According to ωB97X-D3(BJ), the O-transfer channel of the gas-phase Ni(PF3)3 + N2O reaction leading to NiO(PF3)3 + N2 has a Hirshfeld charge on the Ni in the first reactant of -0.19 e, a N-O distance (reacting bond in the second reactant) of 1.18 Å, a N-O Mayer bond order (reacting bond in the second reactant) of 1.74 and a Hirshfeld charge on the N at the reaction site in the second reactant of 0.22 e. According to ωB97X-D3(BJ), the oxidative addition reaction NiCl2 + H2 → NiH2Cl2 in the gas phase has a Hirshfeld charge on the Ni in the first reactant of 0.41 e, a H-H distance (reacting bond in the second reactant) of 0.76 Å and a H-H Mayer bond order (reacting bond in the second reactant) of 1.00.